Calculations on SrMnO3(110) (Pm-3m) covered by CaF2(110) (Fm-3m) with r2SCAN+rVV10 with HSE06 band edges yield a band offset VBM(film) − VBM(substrate) of -3.02 eV and a band offset CBM(film) − CBM(substrate) of 4.53 eV.